| Compound | Symmetry | Method | Result |
|---|---|---|---|
| intermetallic Sc3MnCu2 | P4/mmm, no. 123 | r²SCAN | maximum ρλ over the transport axes 59.0 ×10⁻¹⁶ Ω m² |
| Sc5CSe4 | I4/m, no. 87 | r²SCAN | maximum ρλ over the transport axes 28.3 ×10⁻¹⁶ Ω m²; transport spin polarization -22 % |
| intermetallic Rh3AgZn4 | P4/mmm, no. 123 | r²SCAN | maximum ρλ over the transport axes 15.0 ×10⁻¹⁶ Ω m² |
| CrV2Te4 (chromium vanadium telluride) | C2/m, no. 12 | r²SCAN | maximum ρλ over the transport axes 70.8 ×10⁻¹⁶ Ω m²; transport spin polarization 99 % |
| Fr2Tl2Pb | C2/c | r²SCAN | maximum ρλ over the transport axes 267 ×10⁻¹⁶ Ω m² |
| intermetallic IrPdPt3 | P-1, no. 2 | r²SCAN | maximum ρλ over the transport axes 8.94 ×10⁻¹⁶ Ω m² |
| Y2CoS (yttrium cobalt sulfide) | Cmcm, no. 63 | r²SCAN | maximum ρλ over the transport axes 212 ×10⁻¹⁶ Ω m² |
| intermetallic Ca5Mg | Cmmm, no. 65 | r²SCAN | maximum ρλ over the transport axes 20.2 ×10⁻¹⁶ Ω m² |
| Zr2Se (zirconium selenide) | P6_3/mmc, no. 194 | r²SCAN | maximum ρλ over the transport axes 47.3 ×10⁻¹⁶ Ω m² |
| Y4C2BiS | P-6m2, no. 187 | r²SCAN | maximum ρλ over the transport axes 599 ×10⁻¹⁶ Ω m² |
| intermetallic Sc11Pt4Au9 | Cmmm, no. 65 | r²SCAN | maximum ρλ over the transport axes 19.7 ×10⁻¹⁶ Ω m² |
| intermetallic Hf3Au4Al2 | C2/m, no. 12 | r²SCAN | maximum ρλ over the transport axes 26.1 ×10⁻¹⁶ Ω m² |
| Co2Cu4YCaSr4O14 | C2/m, no. 12 | r²SCAN+U | maximum ρλ over the transport axes 356 ×10⁻¹⁶ Ω m²; transport spin polarization -3 % |
| intermetallic Ag4Au4Ga | I4/mmm, no. 139 | r²SCAN | maximum ρλ over the transport axes 12.2 ×10⁻¹⁶ Ω m² |
| CuZn2F8 | C2/m | r²SCAN | maximum ρλ over the transport axes 643 ×10⁻¹⁶ Ω m²; transport spin polarization 100 % |
| NpCu2Ge2 (neptunium copper germanide) | I4/mmm, no. 139 | r²SCAN | maximum ρλ over the transport axes 23.0 ×10⁻¹⁶ Ω m² |
| Ba2Pt3ZnGa4 | P-4m2 | r²SCAN | maximum ρλ over the transport axes 35.9 ×10⁻¹⁶ Ω m² |
| intermetallic La2CrAl3 | R-3m, no. 166 | r²SCAN | maximum ρλ over the transport axes 37.3 ×10⁻¹⁶ Ω m² |
| intermetallic Rh2TiGa | I4/mmm, no. 139 | r²SCAN | maximum ρλ over the transport axes 138 ×10⁻¹⁶ Ω m² |
| EuNi5 | P6/mmm | r²SCAN | maximum ρλ over the transport axes 11.0 ×10⁻¹⁶ Ω m²; transport spin polarization -27 % |
| CaCu2AlSi (calcium copper aluminum silicide) | Imm2, no. 44 | r²SCAN | maximum ρλ over the transport axes 14.4 ×10⁻¹⁶ Ω m² |
| TaFeNiPt | Pmmm | r²SCAN | maximum ρλ over the transport axes 25.1 ×10⁻¹⁶ Ω m² |
| intermetallic Zr6MnGa2 | P-62m, no. 189 | r²SCAN | maximum ρλ over the transport axes 38.6 ×10⁻¹⁶ Ω m² |
| intermetallic Ti5Ga | P-62m, no. 189 | r²SCAN | maximum ρλ over the transport axes 19.0 ×10⁻¹⁶ Ω m² |